When a surface In atom (bonded to 5 O; 1.5 Å below the adsorbate-free surface's top heavy atom) beside the adsorbed product of the step O-H* + Hf(NMe2)4 → O-Hf(NMe2)3* + HNMe2 on OH-terminated bixbyite In2O3(111) with a bridging OH density of 3.4 nm⁻² (at a coverage of 0.56/nm²) is calculated with r2SCAN ΔSCF on r2SCAN+rVV10 geometries (remark: its lab check passed, but had no case like this; the product may have lower forms), the initial-state contribution to the substrate-referenced indium 3d5/2 binding-energy shift is 0.46 eV.